Calculated properties

DFT (LDA) gives Al8ScEu (C2/m) a cell length a of 12.04 angstrom, a lattice constant b of 4.247 angstrom, a cell length c of 7.828 angstrom, a density of 3.621 g/cm3, an avg. NN distance rNN of 2.648 angstrom and a conventional unit cell angle β of 108.9 degrees.
DFT-PBE gives Ni3Co3Fe2 (Pmmm) a cell length a of 3.527 angstrom, a lattice constant b of 3.565 angstrom, a cell length c of 7.038 angstrom, a density of 8.717 g/cm3, an avg. NN distance rNN of 2.486 angstrom and a shortest bond length from Fe to its first coordination sphere of 2.485 angstrom.
DFT-PBEsol gives ordered RbCuCl1.5Br1.5 (Cm) a cell length a of 12.14 angstrom, a lattice constant b of 6.883 angstrom, a cell length c of 6.147 angstrom, a density of 4.166 g/cm3, an avg. NN distance rNN of 2.569 angstrom and a conventional unit cell angle β of 90.97 degrees.
DFT-PBEsol predicts that Ga2AlPtEu (Imm2) has a cell length a of 4.186 angstrom, a lattice constant b of 4.250 angstrom, a cell length c of 10.79 angstrom, a density of 8.888 g/cm3 and an avg. NN distance rNN of 2.614 angstrom.
DFT (r2SCAN) gives Si2GeSn (R3m) (+0.8% uniaxial strain along [1-100]) a cell length a of 4.111 angstrom, a cell length c of 20.06 angstrom, a density of 4.220 g/cm3, an avg. NN distance rNN of 2.457 angstrom, a shortest bond length from Si to its first coordination sphere of 2.403 angstrom and a maximum first-shell Si–neighbour separation r_max of 2.601 angstrom.
DFT-PBEsol predicts that TiSi3O8 (R-3m) (-2.25% (11-20) biaxial strain) has a cell length a of 5.324 angstrom, a cell length c of 52.67 angstrom, a density of 1.959 g/cm3, an avg. NN distance rNN of 1.618 angstrom, a shortest bond length from Si to its first coordination sphere of 1.593 angstrom and a maximum first-shell Si–neighbour separation r_max of 1.631 angstrom.
DFT-PBE gives an isolated sheet of CdCaCl4 (in-plane uniaxial ε = +3%, ⊥ shortest lattice translation) a cell length a of 3.978 angstrom, a lattice constant b of 7.113 angstrom, an avg. NN distance rNN of 2.701 angstrom, a distance between the outermost atomic planes of 2.842 angstrom, a shortest bond length from Cl to its first coordination sphere of 2.681 angstrom and a maximum first-shell Cl–neighbour separation r_max of 2.813 angstrom.
DFT-PBE predicts that TiCrCo2B2 (P-62m) has a cell length a of 8.133 angstrom and a cell length c of 3.044 angstrom.